Compound, Case, Method, d(H–H) at the saddle point for the bond being cleaved [Å], "Imaginary frequency of the transition state (magnitude, rigid slab) [cm⁻¹]", Total net Bader charge of the adsorbed species in the TS geometry [e], Zero-point vibrational energy correction to the forward reaction barrier [eV]
H2* → 2 H* on Al/Rh-terminated RhAl(110) with 4.9 I atoms per nm² preadsorbed, surface cell area 1.01 nm², rev-vdW-DF2, 1.23, 759, -0.09, -0.07